First-principles data

| Formula | Case | Functional | Remark | Change in formation energy at a hydrostatic volume change of -1.5% (charge -2, Fermi level at the valence band top) [meV] | Change in formation energy at a hydrostatic volume change of +1.5% (charge -2, Fermi level at the valence band top) [meV] | Change in formation energy at -2% biaxial strain in the (001) plane (charge -2, Fermi level at the valence band top) [meV] | Change in formation energy at +2% biaxial strain in the (001) plane (charge -2, Fermi level at the valence band top) [meV] | Change in formation energy at -1% strain under uniaxial stress along [100] (charge -2, Fermi level at the valence band top) [meV] | Change in formation energy at +1% strain under uniaxial stress along [100] (charge -2, Fermi level at the valence band top) [meV] |
|---|---|---|---|---|---|---|---|---|---|
| theta-Al₂O₃ | complex formed by a Si substitutional on Al and a Si substitutional on Al, ground-state configuration in each charge state | HSE06 | not checked against measurements | 297 | -294 | 372 | -353 | 68 | -64 |